When the La–Zr complex (La_Hf–Zr_Hf) in monoclinic hafnium oxide in P2_1/c (charge 0, spin 1/2, about C1 symmetry, nucleus: Hf with 7 O at 2.00 to 2.29 Å, 2.1 Å from the atom with the most spin) is calculated with HSE06 (remark: the isotropic part lacks core polarization), the ¹⁷⁷Hf A-tensor eigenvalue of smallest magnitude is -21.4 MHz, the ¹⁷⁷Hf A-tensor eigenvalue of intermediate magnitude is -23.4 MHz and the ¹⁷⁷Hf HFC principal value Aii (greatest in magnitude) is -25.8 MHz.